DFT results

Compound & Symmetry & Case & Method & Remark & Result \\
\hline
zinc-blende ZnS & F-43m & Ge on S's site, in the growth that favours it most & r2SCAN with HSE06 band edges & - & formation energy with the Fermi level at midgap 2.63 eV \\
HfZrO$_4$ (HZO) & Pc, no. 7 & (Al$_{Hf}$–Ti$_{Hf}$) defect complex, alloy with ordered site occupancy & HSE06 & Al_Hf–Ti_Hf(+1) can rearrange into a lower defect; Al_Hf–Ti_Hf can rearrange into a lower defect; the host may rearrange around Al_Hf–Ti_Hf(+1); the host may rearrange around Al_Hf(+1); the host may rearrange around Ti_Hf(+2) & complex binding energy (Fermi level at the host's own trapped hole's level, positive means attraction) 0.07 eV \\
tetragonal strontium titanate & I4/mcm, no. 140 & diffusion of interstitial Hf, charge state +3, unpaired electrons: 1 & r2SCAN & - & 3D migration barrier 2.60 eV \\
β-Ga2O3 & C2/m & Be on Ga's site next to N on O's site & HSE06 & - & μ$_{spin}$(q = -1) 1 Bohr magnetons; μ$_{spin}$(q = -2) 0 Bohr magnetons \\
TeO$_2$ (tellurium dioxide) & Fdd2, no. 43 & point defect Cl$_{O}$ & r2SCAN with HSE06 band edges & - & emission linewidth at 300 K for hole capture by the 0 charge state 0.67 eV \\
Cu2InGaTe4 & I-42m & (101) surface, ending in half a plane of In over Te, from the bulk band edges & r2SCAN+rVV10 & - & ionization potential 4.99 eV \\
Pd3P2S8 & P-3m1 & (0001) surface, ending in S over P & r2SCAN+rVV10 & - & change in distance of the outermost S atoms from the slab midplane on relaxation 0.00 Å \\
Nb$_7$Ru$_6$B$_8$ & P6/m, no. 175 & (10$\bar{1}$0) face, outermost layer Ru, subsurface NbRu & r2SCAN & - & E$_{surf}$ 3.15 J/m^2 \\
GeSi$_3$O$_8$ & P3$_2$21, no. 154 & point defect F$_{O}$, 6c site (0.06, 0.85, 0.56) & r2SCAN with HSE06 band edges & further charges may be stable & emission linewidth at 300 K for hole capture by the -1 charge state 0.93 eV \\
Li$_4$Ta$_3$NbO$_{12}$ & R3, no. 146 & point defect V$_{Ta}$, 3a position with (x, y, z) = (0, 0, 0.39) & HSE06 & - & ε(3+/2+) − E$_v$ 1.52 eV; E$_c$ − ε(3+/2+) 3.66 eV; ε(0/5-) − E$_v$ 2.38 eV; E$_c$ − ε(0/5-) 2.81 eV \\
patronite vanadium tetrasulfide & - & (11$\bar{1}$) face, outermost layer 2 S, subsurface S & r2SCAN+rVV10 & - & E$_{surf}$ 0.16 J/m^2 \\
Ge$_5$Te$_4$Se & C2/m, no. 12 & (11$\bar{1}$) face, outermost layer half a layer of Se, subsurface Ge & r2SCAN+rVV10 & - & tensile surface stress τ averaged over in-plane directions -0.3 N/m \\
Li8PbO6 & R-3 & interstitial Li, in the growth that favours it most & r2SCAN with HSE06 band edges & further charges may be stable & formation energy with the Fermi level at midgap 0.80 eV \\
Tb$_3$Ru$_2$Ge$_3$ & Cmcm, no. 63 & (010) face, outermost layer 2 Tb, subsurface 2 Ge & r2SCAN & - & WF 2.91 eV \\
Al$_2$MoO$_6$ & P4$_2$/mnm, no. 136 & point defect Al$_{i}$, at the chemical potential limit most favorable to the defect & r2SCAN with HSE06 band edges & further charges may be stable & E$_f$(q = +3, E$_F$ = E$_{VBM}$) -4.48 eV; E$_f$(q = +2, E$_F$ = E$_{VBM}$) -3.00 eV \\
ScRh$_3$Si$_7$ & R$\bar{3}$c, no. 167 & dilute limit of Sb doping & r2SCAN & it replaces Sc & enthalpy of solution at saturation 2.04 eV; volume change 5.9 Å³ per solute atom \\
CaCuRhO$_4$ & Imma, no. 74 & (101) face, outermost layer Cu, subsurface Ca and, on the other side, outermost layer Ca, subsurface O & r2SCAN & - & surface energy averaged over both terminations 1.04 J/m^2; tensile surface stress averaged over both faces and all in-plane directions 0.7 N/m \\
Nb3VO8 & Cm & (100) surface, ending in O over Nb & r2SCAN & - & WF 4.12 eV \\
Al$_2$Se$_3$ (aluminum selenide) & Cc, no. 9 & point defect H$_{i}$, at the chemical potential limit most favorable to the defect & r2SCAN with HSE06 band edges & - & E$_f$(q = +1, E$_F$ = E$_{VBM}$) 0.26 eV; E$_f$(q = -1, E$_F$ = E$_{VBM}$) 3.00 eV \\
beta-magnesium pyrophosphate & C2/m, no. 12 & (11$\bar{1}$) face, outermost layer half a layer of O, subsurface half a layer of O and P, from the bulk band edges & r2SCAN & - & ionization potential 9.26 eV \\
tetradymite-type Bi$_2$Te$_2$Se & - & point defect V$_{Se}$ (q = 0), Se-rich & r2SCAN+rVV10 & - & formation energy without structural relaxation 2.43 eV; net moment change 0.0 Bohr magnetons \\
AgCuHgSiSe$_4$ & I$\bar{4}$, no. 82 & point defect H$_{i}$, at the chemical potential limit most favorable to the defect & r2SCAN with HSE06 band edges & - & E$_f$(q = +1, E$_F$ = E$_{VBM}$) 0.78 eV; E$_f$(q = 0, E$_F$ = E$_{VBM}$) 1.63 eV; E$_f$(q = -1, E$_F$ = E$_{VBM}$) 2.66 eV \\
BN & F-43m & Mg on B's site next to a vacancy of N & HSE06 & - & μ$_{spin}$(q = +2) 0 Bohr magnetons; μ$_{spin}$(q = +1) 1 Bohr magnetons; μ$_{spin}$(q = 0) 0 Bohr magnetons; μ$_{spin}$(q = -1) 1 Bohr magnetons \\
alpha-quartz SiO2 & P3221 & Hf on Si's site next to Sn on Si's site & HSE06 & - & complex binding energy (Hf$_{Si}$ (q = 0) + Sn$_{Si}$ (q = 0) ⇌ (Hf$_{Si}$-Sn$_{Si}$) (q = 0), positive means attraction) -0.23 eV \\